First-principles data

Compound, Space group, Functional, Largest atomic magnetic moment [μ_B], Spontaneous magnetization [T], Magnitude of the spin polarisation P at the Fermi energy [%], Energy gain of the FM state over the most stable alternative spin configuration [meV per magnetic atom]
cubic Fe₃Ni₂Pt₆Sn₂, "I4̄3m, cubic", r2SCAN, 3.27, 0.69, 43, 116
antiperovskite Mn₃HgN, -, r2SCAN, 3.42, 0.61, 32, -28.6